First-principles data

AsGa₄P₃ (Pmm2) by HSE06 -> formation energy -0.50 eV per atom
Ca2TaNO3 (Cmcm), on the lattice of Sr2TaNO3 by evGW0@PBEsol -> calculated E_gap 2.07 eV